First-principles data

[r2SCAN] diamond cubic Si in Fd3̄m, no. 227, Bi_Si–N_Si center, charge 0, C3v symmetry, atom: the defect's N, with 3 Si as neighbours: on-site force constant along the stiffest axis (all other atoms fixed) = 18.8 eV/Å², intermediate principal value of the onsite force-constant tensor Φii (all other atoms clamped) = 18.2 eV/Å², lowest eigenvalue of the single-atom Hessian (all other atoms frozen) = 5.71 eV/Å²